## Pt2Sn3Sb (space group Pn-3m), (111) surface
DFT-r2SCAN results
E_vac − EF: 4.31 eV

## Co3 Cu1 O6 (space group C2/m), (011) surface
DFT-r2SCAN results
E_vac − EF: 6.46 eV

## MgNi3O7 (space group P63), (11-20) surface, no spin
DFT-r2SCAN results
E_vac − EF: 5.99 eV

## La1 Ru1 Sn3 (space group Pm3̄n), (211) surface
DFT-r2SCAN results
E_vac − EF: 3.97 eV

## B4 Nb1 Y1 (space group P6/mmm), (112̄4) surface
DFT-r2SCAN results
E_vac − EF: 3.52 eV

## Mg4Ag3AuSb4 (space group I-4c2), (001) surface
r2SCAN+rVV10 results
E_vac − EF: 4.20 eV

## Li2 Pt1 Si3 (space group P6₃/mmc), (101̄0) surface
DFT-r2SCAN results
E_vac − EF: 3.98 eV

## Al2 B6 Fe2 Si1 (space group Cmmm), (131) surface
DFT-PBEsol results
E_vac − EF: 4.59 eV

## B4 Lu1 Ta1 (space group P6/mmm), (101̄3) surface
DFT-r2SCAN results
E_vac − EF: 3.86 eV

## N1 Os1 W2 (space group P4/nmm), (001) surface
DFT-r2SCAN results
E_vac − EF: 3.60 eV

## Fe2Pd (space group Immm), (110) surface
DFT-r2SCAN results
E_vac − EF: 4.54 eV

## B4 Cr1 Nd1 (space group Pbam), (211) surface
DFT-r2SCAN results
E_vac − EF: 3.67 eV

## Al2 Ga1 Sc1 (space group P4/mmm), (101) surface
DFT-r2SCAN results
E_vac − EF: 4.06 eV

## Si3 Tc5 (space group P6₃/mcm), (101̄2) surface
DFT-r2SCAN results
E_vac − EF: 4.69 eV

## B6 Ta2 Zr1 (space group P6/mmm), (101̄3) surface
DFT-r2SCAN results
E_vac − EF: 4.32 eV

## Al3 Hf2 Sc4 Tc3 (space group P3̄m1), (0001) surface
DFT-r2SCAN results
E_vac − EF: 3.90 eV

## Co2 Se4 Zn1 (space group C2/m), (101) surface, no spin
r2SCAN+rVV10 results
E_vac − EF: 5.10 eV

## Ca1 Co2 Si2 (space group I4/mmm), (001) surface, no spin
DFT-PBEsol results
E_vac − EF: 2.04 eV

## Ca1 Na8 Pd1 (space group Cmcm), (101) surface
DFT-r2SCAN results
E_vac − EF: 2.90 eV

## Ag1 Au1 Na4 (space group P4/mcc), (101) surface
DFT-r2SCAN results
E_vac − EF: 2.79 eV

## Ge1 Mo2 Tc1 (space group P4₂/mmc), (112) surface
DFT-PBEsol results
E_vac − EF: 4.36 eV

## Al1 B4 Mg1 (space group P6/mmm), (101̄3) surface
DFT-r2SCAN results
E_vac − EF: 3.92 eV

## Ge1 Mg6 Sb1 (space group P4/nmm), (103) surface
DFT-r2SCAN results
E_vac − EF: 2.95 eV

## rock-salt GaAs (space group Fm-3m), (311) surface
DFT-r2SCAN results
E_vac − EF: 4.86 eV
expt.: GaAs (zincblende, F-43m): work function 4.7 eV (300 K)